Calculated properties

crystal, system, method, remark, result
rock salt GaN with Yb on 16.7% of the cation sites, "stress-free, one quasi-random Ga40Yb8N48 cell", r2SCAN+rVV10, -, effective coordination number (ECN) of Ga 5.6; average bond length of Ga 2.119 Å; effective coordination number (ECN) of Yb 5.9; average bond length of Yb 2.275 Å; effective coordination number (ECN) of N 5.6; average bond length of N 2.139 Å
rutile TiO2 with 4 Ga_Ti and 2 V_O per 8-f.u. cell, "minimum-energy configuration among those examined, symmetry P1, at zero applied stress", r2SCAN+rVV10, not checked against measurements; the rutile cell is probably only metastable, ECN of Ga 4.7; maximum displacement of gallium atoms from their ideal sites 0.56 Å; maximum displacement of oxygen atoms from their ideal sites 0.50 Å
ZB Ga0.75Sc0.25N containing 8.33% aluminum (cation basis), "fully relaxed, single Ga32Sc12Al4N48 SQS", r2SCAN+rVV10, -, effective coordination number (ECN) of Ga 4.0; average bond length of Ga 1.958 Å; effective coordination number (ECN) of Sc 4.0; average bond length of Sc 2.069 Å; effective coordination number (ECN) of Al 4.0; average bond length of Al 1.902 Å
layered hexagonal (held flat) GaN with Y on 33.3% of the cation sites, "clamped to the wurtzite phase's (0001) plane at +3% biaxial strain, one quasi-random Ga32Y16N48 cell", r2SCAN+rVV10, -, effective coordination number (ECN) of Ga 3.5; average bond length of Ga 1.960 Å; effective coordination number (ECN) of Y 4.5; average bond length of Y 2.247 Å; effective coordination number (ECN) of N 3.3; average bond length of N 2.018 Å
"lanthanum-doped GaN, hexagonal BN-like polymorph with planarity enforced, 8.33% cation-site doping", "εxx = εyy = +1% referred to the wurtzite phase's (0001) plane, one SQS realization, Ga44La4N48", r2SCAN+rVV10, -, effective coordination number (ECN) of Ga 3.2; average bond length of Ga 1.885 Å; effective coordination number (ECN) of La 3.9; average bond length of La 2.300 Å; effective coordination number (ECN) of N 3.0; average bond length of N 1.884 Å
polar orthorhombic (Pca21) ZrO2 with Ga on 3.12% of the cation sites and Ta on 3.12% of the cation sites, "stress-free, one quasi-random Zr30GaTaO64 cell", r2SCAN+rVV10, -, effective coordination number (ECN) of Ga 5.4; average bond length of Ga 2.018 Å; effective coordination number (ECN) of Zr 6.7; average bond length of Zr 2.143 Å; effective coordination number (ECN) of Ta 6.5; average bond length of Ta 2.041 Å
Sc-doped wurtzite GaN with Sc on 25% of cation sites, "(0001)-oriented film at -3% biaxial strain, single Ga36Sc12N48 special quasirandom structure", r2SCAN+rVV10, -, effective coordination number (ECN) of Ga 4.0; average bond length of Ga 1.931 Å; effective coordination number (ECN) of Sc 4.0; average bond length of Sc 2.049 Å; effective coordination number (ECN) of N 3.9; average bond length of N 1.954 Å
zincblende GaN with 8.33% of the cations replaced by Zn and 8.33% of the anions by O, "fully relaxed, single Ga44Zn4N44O4 SQS", r2SCAN+rVV10, -, effective coordination number (ECN) of Ga 4.0; average bond length of Ga 1.940 Å; effective coordination number (ECN) of Zn 3.9; average bond length of Zn 2.006 Å; effective coordination number (ECN) of O 3.8; average bond length of O 1.992 Å